SrYIr₄ (space group F-43m) by GGA-PBEsol => bulk modulus K 192 GPa